Calculations on an extra silver atom in porous organosilicate glass (SiCOH) with a 2:3 methyl-to-Si ratio (q = +2 e, Fermi level in mid-gap, arithmetic mean over the global-minimum sites of the cells) with HSE06 on r2SCAN geometries (remark: not checked against measurements; the glass is a bond-switching model; this method may prefer other sites) yield a solution energy (against a free Ag atom) of 3.21 eV.

With harmonic transition-state theory on RPBE//rev-vdW-DF2, we obtain for the reaction Si2Cl6* → SiCl2SiCl3* + Cl* on Co/Si-terminated CoSi(100) precovered with 3.4 CO per nm² (1.17 nm² cell) (remark: any barrier to entering the layer is left out; may be too fast, as any rise to the separated fragments isn't counted) a log10 of the reaction probability per collision from the gas (300 °C, if the layer doesn't block it) of -16.3.

Calculations on the gas-phase oxidative addition TaHCp2 + SiH4 → TaH2(SiH3)Cp2 with PW6B95-D3(BJ)//ωB97X-D3(BJ) (remark: the same calculation in ωB97M-V missed its lab check on transition metals' reaction enthalpies; strong spin-orbit coupling is left out) yield a reaction enthalpy at 298 K of -155.9 kJ/mol.

With G0W0@ωB97X-D3(BJ)//ωB97X-D3(BJ), we obtain for gaseous Rh(hfac) (name: (hexafluoroacetylacetonato)rhodium) (remark: not checked against measurements; a ground state's spin is unsure) a binding energy of occupied level 19 (counted from the highest, with levels of like energy grouped) of 16.1 eV, a binding energy of occupied level 20 (counted from the highest, with levels of like energy grouped) of 16.9 eV, a binding energy of occupied level 21 (counted from the highest, with levels of like energy grouped) of 17.1 eV, a binding energy of occupied level 22 (counted from the highest, with levels of like energy grouped) of 18.1 eV, a binding energy of occupied level 23 (counted from the highest, with levels of like energy grouped) of 18.4 eV and a binding energy of occupied level 24 (counted from the highest, with levels of like energy grouped) of 20.3 eV.

Calculations on a Na interstitial (Na$_{\mathrm{i}}$) in low quartz (SiO$_2$) (charge +1, C1 but nearly C2 symmetry, atom: the defect's Na, with 6 O as neighbours) with RPBE at r2SCAN's lattice yield a single-atom (Einstein) wavenumber (stiffest axis, with all other atoms held) of 395 cm-1.

With rev-vdW-DF2//r2SCAN+rVV10, we obtain for the reaction Ti* + SiBr4(g) → [1 Si in Ti's place]* + TiBr4(g) at a top Ti atom (originally bonded to 5 O) on bare anatase TiO$_2$ (101) slab (1.55 nm² slab cell) (remark: not checked against measurements) a reaction energy of the conversion of -0.32 eV.

Calculations on Cl-substituted H/4H-SiC(000$\bar{1}$) (one H atop each outermost C, 9.2 H per nm² replaced) (0.98 nm² slab cell) with HSE06//r2SCAN+rVV10 (remark: a rebuilt layer, which a real surface needn't reach; on the hexagonally stacked one of this polytype's two terraces; r2SCAN+rVV10 missed its lab check on level shifts) yield a shift of the vacuum level from the unmodified surface (against the potential deep in the slab) of 2.77 eV.

With r2SCAN, we obtain for an O atom (bonded to 1 In and 2 Ga at 1.82 to 2.14 Å) in amorphous mixed oxide of indium, gallium and zinc in the atomic proportions 2:3:1 (non-defective cell, melt-quench realization 7) (remark: such values missed their lab check; a learned potential made the glass) a quadrupole coupling C_Q of ¹⁷O of 4.13 MHz and a field-gradient asymmetry η of 0.87.

Calculations on Al(CH$_3$)$_2$ClF(ads) → Al(CH$_3$)$_2$Cl(ads) + F(ads) on RuAl(110) with mixed Al/Ru termination with rev-vdW-DF2 (remark: this method puts whole depositions too far uphill; an adsorbate has partly split) yield a reaction energy (each species adsorbed separately) of 0.22 eV.

With HSE06 ΔSCF, we obtain for an O atom (bonded to 2 Si at 1.65 to 1.66 Å with an angle of 131°; 0.7 Å from the defect's centre; 3.3 Å into the amorphous Si2N2O from the interface) at an N vacancy (charge 0; spin moment 1 μB; 2.7 Å into the amorphous Si2N2O from the interface) in a stack of Si$_2$N$_2$O/Si(001) interface (remark: atoms' shifts narrowly missed their lab check; one small model of the interface; the mean of any spin-split line; atoms move off their sites) a core-level O 1s binding-energy shift (relative to the mean line inside the amorphous Si2N2O without the defect) of 0.03 eV.

With binary-encounter-Bethe (BEB) theory on G0W0 levels//ωB97X-D3(BJ), we obtain for gaseous Ga(O2CH) (name: (formato)gallium) (remark: not checked against measurements) a total electron-impact ionization cross section at 10 eV of 0.0617 Å², a total electron-impact ionization cross section at 12 eV of 0.397 Å², a total electron-impact ionization cross section at 15 eV of 1.20 Å², a total electron-impact ionization cross section at 20 eV of 2.81 Å², a total electron-impact ionization cross section at 30 eV of 5.24 Å² and a total electron-impact ionization cross section at 50 eV of 7.58 Å².

With PBEsol, we obtain for a substitutional Ir dopant (Ir$_{\mathrm{Ge}}$) in Ge-I (defect charge of -1) (remark: rough, as its electronic state depends on the k-points; the host's gap nearly or wholly closes in this functional; the force constants are rough; sensitive to a small gap between the defect's levels) a stretching force constant between Ir and Ge (the 4 nearest Ge) of 11.2 eV/Å².

With PBE0-D3(BJ)//ωB97X-D3(BJ), we obtain for the gas-phase ligand exchange RhH(CO)4 + In(CH3)3 → Rh(CH3)(CO)4 + InH(CH3)2 (remark: not checked against measurements) a reaction enthalpy at 298 K of 50.5 kJ/mol.

With CCSD(T)//ωB97X-D3(BJ), we obtain for the gas-phase dissociative ionization e⁻ + MoCpCl(CO) → MoCl(CO)⁺ + Cp + 2 e⁻ (remark: not checked against measurements; some of this molecule's thresholds have a large triples correction) a thermochemical threshold energy at 0 K of 12.02 eV.

Calculations on a N interstitial (N$_{\mathrm{i}}$) in CdI2-type HfS$_2$ with r2SCAN+rVV10 yield a distance from the N atom to its nearest neighbour, S (charge +1) of 1.64 Å, a distance from the N atom to its nearest neighbour, S (charge 0) of 1.67 Å and a distance from the N atom to its nearest neighbour, S (charge -1) of 1.69 Å.

With r2SCAN, we obtain for an O atom (bonded to 3 Ga; 3.73 Å from the defect) at interstitial H (charge +1; as a hydroxyl; nearest metals Ga at 2.4 Å, Ga at 2.4 Å, Zn at 2.4 Å, Ga at 2.8 Å and Zn at 3.1 Å) in amorphous mixed oxide of indium, gallium and zinc in the atomic proportions 1:4:1 (remark: such values missed their lab check; a learned potential made the glass; the sign means little, as η is near 1) a quadrupole coupling C_Q of ¹⁷O of 3.25 MHz and a field-gradient asymmetry η of 0.91.